We ran revPBE on the (11-20) surface of GaAl2P3 (P3m1) (5.8 Å film) (remark: doubtful: it includes the strain energy of another functional's geometry) and found that its surface energy is 0.83 J/m².
We ran MEAM (force field) on the CoPd (11$\bar{2}$0) surface (R$\bar{3}$m) (film 7.9 angstroms in thickness) and found that its surface energy is 2.04 J/m².